Simulation summary

Q: What does r²SCAN give for Ba2ZnAl7 (space group P-4m2, tetragonal)?
A: The imaginary part of the interband dielectric function at 0.5 eV is 49, the imaginary part of the interband dielectric function at 0.75 eV is 40, the imaginary part of the interband dielectric function at 1 eV is 24, the imaginary part of the interband dielectric function at 1.25 eV is 17, the imaginary part of the interband dielectric function at 1.5 eV is 20 and the imaginary part of the interband dielectric function at 2 eV is 33.

Task: estimate the r²SCAN result for LaAg4Zn8 (space group I4/mmm).
Answer: imaginary part of the interband dielectric function at 3 eV 8.3 and imaginary part of the interband dielectric function at 5 eV 5.5

Q: What does r²SCAN give for VMoRu2 (space group P4/mmm, tetragonal)?
A: The imaginary part of the interband dielectric function at 3 eV is 35 and the imaginary part of the interband dielectric function at 5 eV is 12.

Q: What does r²SCAN give for Co3CdN (space group Pm-3m, cubic)?
A: The imaginary part of the interband dielectric function at 0.5 eV is 9.8, the imaginary part of the interband dielectric function at 0.75 eV is 17, the imaginary part of the interband dielectric function at 1 eV is 21, the imaginary part of the interband dielectric function at 1.25 eV is 28, the imaginary part of the interband dielectric function at 1.5 eV is 26 and the imaginary part of the interband dielectric function at 2 eV is 18.